Calculated properties

A surface Al atom (bonded to 6 Ni and 2 Al, and to F of the adsorbate; 0.3 Å above the adsorbate-free surface's top heavy atom) beside reacted hexafluorobutadiene (split into 2 × F (on Al) and C4F4 (on Al and Ni)) on bare NiAl(110) surface (coverage 1.08 per nm²) was studied in r2SCAN ΔSCF on r2SCAN+rVV10 geometries (remark: its lab check passed, but had no case like this; other products may be lower), where its XPS chemical shift of Al 2p3/2 from the substrate component equals 0.18 eV, its initial-state component of the Al 2p3/2 binding energy shift with respect to the substrate line equals 0.04 eV and its final-state (screening) contribution to the Al 2p3/2 binding energy shift from the substrate line equals 0.14 eV.